Calculated properties

According to rev-vdW-DF2, gaseous Os(C16H20) (C16H20 has SMILES CC(C)(c1ccc[cH-]1)C(C)(C)c1ccc[cH-]1) (corresponding to a hypothetical crystal of space group P21/c with a primitive cell of 12 formula units, packed as in the Ru analogue) has a μ of 1.55 D and a mean Os–C bond distance of 2.182 angstrom.
According to TASK, an N vacancy near the interface of pseudomorphic Al0.5Ga0.5N on GaN(0001) (3.6 Å into the GaN from interface 2, the N face, (000-1), of GaN against Al0.5Ga0.5N, at a site bonded to 4 Ga) (remark: one site in one model; the same calculation in HSE06 missed its lab check) has an effective correlation energy U_eff at charge state +2 of -0.19 eV, an effective correlation energy U_eff at charge state +1 of 2.81 eV and an effective correlation energy U_eff at charge state 0 of 0.05 eV.
According to B2GP-PLYP-D3(BJ)//ωB97X-D3(BJ), the gas-phase dissociative ionization e⁻ + Co(EtCp)F → CoF + EtCp⁺ + 2 e⁻ (remark: not checked against measurements; a ground state's spin is unsure) has a thermochemical threshold at 0 K of 11.50 eV.
At the r²SCAN+rVV10 level, acetic acid adsorbed on Ge(111), with one H on each top Ge atom (coverage 0.80 × 10¹⁴ cm⁻², molecular state) shows a shortest nonbonded H···H distance between adsorbate and surface of 1.84 angstrom, a largest Δd(C-O) on adsorption of -0.006 angstrom, a largest Δd(O-H) on adsorption of 0.006 angstrom and a largest Δd(C-H) on adsorption of 0.001 angstrom.
At the PBEsol on HSE06 geometries level, F on O's site next to interstitial H in theta-Al2O3 in C2/m (charge +1, spin 1/2, on the O site with 3 Al at a mean 1.83 Å, about C1 symmetry) (remark: this charge is never the stable one) shows an integrated spin density summed over all Al sites of 0.10 electrons, an integrated spin density summed over all F sites of 0.03 electrons, an integrated spin density summed over all H sites of 0.47 electrons and an integrated spin density summed over all O sites of 0.39 electrons.
According to CCSD(T)//ωB97X-D3(BJ), the protolytic elimination of HCl from IrCl(CO)3 + H2O2 to form Ir(OOH)(CO)3 in the gas phase (remark: the same calculation in ωB97M-V missed its lab check on activation energies; the saddle lies below the separated products; its basis overbinds saddles with such heavy atoms, so the barrier is probably too low) has an enthalpy of activation at 298 K (singlet pathway, from separated reactants) of 54.9 kJ/mol.
At the r²SCAN on HSE06 geometries level, N on O's site next to Si on Hf's site in HfSiO4 in I41/amd (charge -2, spin 1/2, about C1 symmetry, nucleus: O with 2 Si at 1.64 to 1.77 Å and 1 Hf at 2.31 Å, 1.77 Å from the atom with the most spin) shows a ¹⁷O NQCC of -4.40 MHz and a Voronoi atomic spin population ρ of 0.050 electrons.
At the r2SCAN meta-GGA level, an O atom (bonded to 2 In and 1 Ga; to 3 In and 1 Ga without the defect; 1.74 Å from the defect) at interstitial H (charge +1; as a hydroxyl; nearest metals Ga at 2.2 Å, Ga at 2.5 Å, In at 2.7 Å, In at 2.8 Å and Ga at 2.8 Å) in indium gallium oxide (amorphous, 2 In per 1 Ga) (remark: such values missed their lab check; a learned potential made the glass) shows a ¹⁷O quadrupolar coupling constant C_Q of 4.00 MHz and an EFG asymmetry parameter η of 0.06.
At the rev-vdW-DF2 level, atomic oxygen occupying a subsurface interstice of silicon/titanium-terminated Ti5Si3(0001) (most favorable subsurface site in the 2.15–4.3 Å depth range for the most weakly adsorbed atom at a coverage of 4.2 O atoms per nm² (2 per supercell), the rest left on the surface) (remark: run without spin, though it may be magnetic) shows a frequency ν of the softest of the three localized O modes with the host held fixed of 388 cm⁻¹, a middle of the three vibrational frequencies of O (host atoms fixed) of 399 cm⁻¹ and a highest of the three O normal-mode frequencies in a rigid host of 401 cm⁻¹.
According to optB86b-vdW on r²SCAN geometries, vacancy-mediated platinum diffusion in nickel disilicide (NiSi2) in Fm-3m (replacing silicon, with a silicon-site vacancy as its partner) (remark: not checked against measurements; a lower, disordered structure isn't counted; an upper bound; activation energies built on it missed their lab check) has a migration barrier in all three dimensions of 1.64 eV and a maximum saddle-point energy of the dopant-moving jumps, with the lowest dopant–vacancy pair as zero of 0.81 eV.
According to rev-vdW-DF2, the band of the symmetric C-H stretch of CH3 bonded to N (3 modes per cell) at the reacting site after the step Ta(NMe2)5 → Ta(NMe2)4* + NMe2* on Ru(0001) (clean) (computational cell 1.0 nm² in area) (remark: such values missed their lab check in r2SCAN+rVV10; the product may have lower forms) has an intensity-weighted centroid of the harmonic frequencies of 2829 cm⁻¹.
According to r²SCAN with half a core hole, an O atom (of a hydroxyl; neighbours Zn at 2.03 Å (which has 4 O), Zn at 2.11 Å (5 O), In at 2.18 Å (6 O); H at 0.983 Å; 0.98 Å from the defect) at interstitial H (charge +1; as a hydroxyl; nearest metals In at 2.5 Å, Zn at 2.5 Å, Zn at 2.5 Å, Ga at 2.9 Å and In at 3.2 Å) in amorphous InGaZnO_x (In/Ga/Zn molar ratio 1/1/2) (broadening width 1 eV, energies corrected to reproduce the experimental peak in ZnO) (remark: such values missed their lab check; a learned potential made the glass) has an E_onset (O K-edge, σ = 0.25 Mb) of 533.89 eV, an O K-edge XAS intensity-weighted average energy (IWAE, 528–548 eV) of 539.91 eV, a photon energy of the 1st of 2 absorption maxima at the oxygen K edge of 536.1 eV and an O K-edge photoabsorption peak location (no. 2 of 2) of 538.4 eV.
According to PBE0-D3(BJ)/SMD//B3LYP-D4, Si–N bond cleavage by H3PO4 together with H3O⁺ in the silicon nitride cluster model Si(NHSiH3)2F-NHSiH3 in aqueous solution (3 extra explicit H2O, [preassociated etchant] = 1 M, associative mechanism) (remark: this method missed its lab check) has a G(reactant complex) − G(separated reactants) at 25 °C of 15.9 kJ/mol, a ΔG‡(TS1) vs. separated reactants (Si–O formation, 25 °C) of 30.6 kJ/mol, a ΔG(separated reactants → intermediate adduct) at 25 °C of -1.9 kJ/mol and a ΔG_TS2 relative to the free reactants (Si-N breaking, T = 25 °C) of 8.2 kJ/mol.
According to r2SCAN meta-GGA, an O atom (bonded to 3 In and 1 Zn; 3.49 Å from the defect) at an O vacancy with one H 4.6 Å away (charge -1; as H on metal; the missing O was bonded to 3 In and 1 Zn; the metals nearest to the vacant site are In at 1.7 Å, In at 2.3 Å, In at 2.5 Å, In at 2.5 Å and Zn at 3.5 Å) in amorphous In-Zn oxide (In:Zn = 1:1) (remark: such values missed their lab check; a learned potential made the glass; it may ionize in a larger cell; metals trap two of the electrons, and in HSE06 such forms are almost never as stable as charge +1) has a ¹⁷O quadrupolar coupling constant C_Q of -2.54 MHz and an EFG asymmetry parameter η of 0.86.
According to LAK on r²SCAN geometries, an O atom (bonded to 3 Ga; 3.62 Å from the defect) at interstitial H (charge +1; as a hydroxyl; nearest metals Ga at 2.4 Å, Ga at 2.4 Å, Ga at 2.5 Å, Ga at 2.5 Å and Ga at 2.6 Å) in a-Ga2O3 (remark: such values missed their lab check; a learned potential made the glass) has a ¹⁷O quadrupolar coupling constant C_Q of 5.22 MHz.
At the r2SCAN meta-GGA level, Si on N's site next to Si on N's site in beta-Si3N4 in P63/m (in its lowest form at each charge) (remark: the pair may not be bound; not checked against measurements) shows a (0/2+) transition level above the valence band of 0.53 eV, a pressure coefficient of ε(+2/0) − EV of -1 meV/GPa and a ∂(E_CBM − ε(+2/0))/∂P of 15 meV/GPa.